Computed values

TaO(OH)2-OTaO(OH)2 (Ta2O5 cluster model) + F⁻ at TS1 of aqueous Ta-O bond cleavage, no further explicit waters, etchant at 1 mol/L, a path on which the metal first binds the new group; at this point: Ta-F forms
functional: ωB97M-V/SMD//B3LYP-D4
Ta-O Wiberg bond order (bond to the leaving group): 0.84
intrinsic atomic orbital charge on the central Ta: 1.98 e
intrinsic atomic orbital charge on the leaving O: -0.84 e
Ta-F Wiberg bond order (forming bond): 0.07